| Formula | Space group | Case | Functional | Remark | Result |
|---|---|---|---|---|---|
| Pb3Zr5 | P63/mcm | Sn substitutional on Pb (Sn_Pb), 1 out of 12 | LDA | - | density of states within about 0.4 eV of the Fermi level 0.732 states/eV per atom |
| Ga2LaSc | Fm-3m | neutral Ga vacancy (V_Ga), pure-element reservoirs, 32-atom supercell | rev-vdW-DF2 | doubtful: it includes the strain energy of another functional's geometry | formation energy 1.53 eV |
| orthorhombic In2O12W3(100) | - | 13.5 Å thick | SCAN+rVV10 | - | computed smallest direct gap 4.415 eV |
| Ni2Pt(001) | Cmcm | 9.2 Å thick | HSE06 | doubtful: the cells may be in different spin or electronic states, so their differences needn't come from the stated change | density of states within about 0.2 eV of the Fermi level 0.263 states/eV per atom; spin polarisation near the Fermi level -9.87 %; largest spin moment on one atom 1.238 μB |
| As3GaIn2(110) | C2221 | 5.7 Å thick | r2SCAN-L | - | ionization potential 4.45 eV |
| Ag2Au3(110) | P4/m | 18.0 Å thick | HSE06 | - | density of states within about 0.2 eV of the Fermi level 0.219 states/eV per atom |
| Au5Sn | C2/m | - | mTASK | - | reflectance at 589 nm 77.38 %; extinction coefficient at 589 nm 4.614; refractive index at 193 nm 1.478; extinction coefficient at 193 nm 1.689 |
| C4Si2Ti5W | P3m1 | neutral Ti vacancy (V_Ti) (site 5 of 5), 48-atom supercell | r2SCAN | - | mean outward shift of the defect site's first shell of neighbours 0.050 Å; largest shift of a host atom 0.111 Å |
| Cd4HgS6Zn | P3m1 | neutral Hg antisite on the S site (Hg_S) (site 5 of 6), 36-atom supercell | r2SCAN+D3(BJ)-ATM | doubtful: the moment doesn't fit the electron count, so bands are partly filled on this k-mesh | net spin moment of the cell 1.875 μB; largest spin moment on one atom 0.181 μB |
| HfSn2S6 | C2/m | sheet, 1 layer | r2SCAN+D3(BJ) | - | electron affinity 5.53 eV |
| TlIn5S6 | P21/m | Cd substituting for In (site 4 of 5), 1 in 20 | LDA | doubtful | net spin moment of the cell 0.465 μB; largest spin moment on one atom 0.043 μB |
| O12V5 | P1 | neutral O vacancy (Vac_O) (site 8 of 12), 34-atom supercell | HSE06 | - | computed widest gap near the Fermi level 2.071 eV; computed gap between filled and empty levels 2.071 eV; net spin moment of the cell 4 μB; largest spin moment on one atom 0.798 μB |
| Au3Cu2In3Pd(10-10) | P-62m | 19.8 Å thick | r2SCAN+SOC | doubtful: it includes the strain energy of another functional's geometry | surface energy 1.02 J/m2 |
| BiPSb2Sn2Zn2 | C2 | - | PBEsol | - | formation energy -0.01 eV/atom |
| Cd2SnSiP4 | I-4 | (100) surface, 5.8 Å film | HISS | - | electron affinity 3.60 eV |
| Co6GaInSc4 | P-3m1 | - | PET-OMat-S (machine-learned potential) | - | bulk modulus 117 GPa |